Simulation summary

Crystal	Space group	Case	measured	Functional	Remark	Result
TaN	P-62m	-	-	RPBE	doubtful	density of states within about 0.2 eV of the Fermi level 0.093 states/eV per atom
BiPd$_2$Sb	P$\bar{6}$m2	-	-	PBE	-	formation energy -0.36 eV/atom
Zn$_3$MgCd$_4$Te$_8$	I$\bar{4}$m2	-	-	PBEsol	-	calculated band gap 0.93 eV
Al4Ga2Te3Se3	-	sheet	-	HSE06	doubtful	electron affinity 3.35 eV
Tl$_3$AsSe$_2$S	Cm	-	-	r²SCAN	-	lattice constant a 7.537 Å; lattice constant b 9.884 Å; lattice constant c 6.245 Å; density 7.091 g/cm³; mean distance to the nearest neighbour 2.648 Å; β of the conventional cell 117.9 °
Mg2CaCl6	C2/m	-	-	r2SCAN+D3(BJ)	-	lattice constant a 19.18 Å; lattice constant b 3.753 Å; lattice constant c 6.174 Å; density 2.347 g/cm³; mean distance to the nearest neighbour 2.514 Å; β of the conventional cell 106.4 °
AlGa$_2$ScO$_6$	R3	-	-	WC	doubtful	hole mass (harmonic mean over directions) 2.385 m_e
MgO	Fm-3m	-	band gap 8.0 eV (NaCl type)	HSE06	-	calculated band gap 6.21 eV